First-principles data

Ag2GaAlO4 (P-3m1) | r2SCAN meta-GGA | mass density: 6.79 g cm⁻³ | ΔE vs. competing phases: 9 meV/atom | atomisation energy per atom: 4.72 eV/atom
Mg12 Sc1 (No. 139) | r2SCAN meta-GGA | mass density: 1.86 g cm⁻³ | ΔE vs. competing phases: 56 meV/atom | atomisation energy per atom: 1.84 eV/atom | density of states at the Fermi level: 0.42 per eV per atom
O6 Pd3 Pt1 Rb2 (No. 166) | r2SCAN meta-GGA | mass density: 6.08 g cm⁻³ | ΔE vs. competing phases: -28 meV/atom | atomisation energy per atom: 3.96 eV/atom
Ag3 Bi1 Se3 (No. 161) | r2SCAN+rVV10 | mass density: 7.61 g cm⁻³ | ΔE vs. competing phases: 46 meV/atom | atomisation energy per atom: 3.08 eV/atom